Calculations on thermal ALD of Ru on Ru(0001) from RuCl4, then CH3CH2I, then H2 (doses: 10 Pa for 2 s then 100 Pa for 10 s then 100 Pa for 10 s, with 5 s purges) with a mean-field microkinetic model on optB88-vdW//rev-vdW-DF2 (worse than guessing on published processes) (remark: this model missed its lab check) yield a lowest temperature of the ALD window (scanned from 50 to 400 °C) of 150 °C and a highest temperature of the ALD window (scanned from 50 to 400 °C) of 225 °C. Calculations on the thermal ALD cycle RhF₆ / purge / B₂H₆ / purge for Rh on Rh(111) (doses: 10 Pa for 2 s then 100 Pa for 10 s, with 5 s purges) with a mean-field microkinetic model on rev-vdW-DF2 (worse than guessing on published processes) (remark: this model missed its lab check; saturation is unsure, as dense layers rebuild the surface; the precursor may go on decomposing, so the real window may end far lower; the film may be impure; by-products leave only because the model's crowding weakens their binding; near this end, the outcome rests on a by-product's vapour pressure, which is very unsure) yield a lowest temperature of the ALD window (scanned from 50 to 400 °C) of 150 °C.